DFT results

compound; symmetry; system; method; remark; result
cubic ordered Mg0.75Cd0.25Te; No. 215; Re_Cd center, alloy with ordered site occupancies; DD-RSH-CAM; -; PL band width W(300 K) for electron capture by the +1 state 0.37 eV
cubic ordered In0.25Al0.75P; No. 215; Pd_Al center, alloy with ordered site occupancies; DD-RSH-CAM; -; PL band width W(300 K) for electron capture by the 0 state 0.28 eV
α-As2Se3; -; Rh_As center, 4e site, 3-fold Se coordination, ⟨d⟩ = 2.42 Å; DD-RSH-CAM; -; FWHM at 300 K of the luminescence from hole capture by a centre of charge -1 0.34 eV
normal spinel Al2MgO4; -; Ru_Al center; DD-RSH-CAM; -; PL band width W(300 K) for electron capture by the +1 state 0.76 eV
wurtzite BeO; -; Nb_Be center; DD-RSH-CAM; -; PL band width W(300 K) for electron capture by the +2 state 0.89 eV
zircon-type HfSiO4; -; Au_Hf center; DD-RSH-CAM; -; PL band width W(300 K) for electron capture by the -1 state 0.83 eV
orthorhombic Si2CN4; No. 41; Cr_i center; DD-RSH-CAM; "a lower state may be missing; this method missed its lab check on levels"; PL band width W(300 K) for electron capture by the +2 state 0.78 eV
PbZrO3; Pbam; Ru on Zr's site; hybrid DFT (HSE06); -; FWHM at 300 K of the luminescence from hole capture by a centre of charge -1 0.61 eV